Calculated properties

r2SCAN gives an In atom (bonded to 4 O and 1 H; to 5 O without the defect; 1.91 Å from the defect) at an O vacancy holding one H (charge -1; as H on metal; the missing O was bonded to 2 In and 1 Ga; nearest metals Ga at 1.7 Å, In at 1.9 Å, Ga at 3.3 Å, Zn at 3.6 Å and In at 3.7 Å) in low-density non-crystalline InGaZnO<sub>4</sub> (mass density 4.75 g/cm³) (remark: such values missed their lab check, which had only other elements; a learned potential made the glass; it may ionize in a larger cell; metals trap two of the electrons, and in HSE06 such forms are almost never as stable as charge +1) an indium-115 quadrupolar coupling C_Q of -76 MHz and a quadrupolar asymmetry parameter η<sub>Q</sub> of 0.85.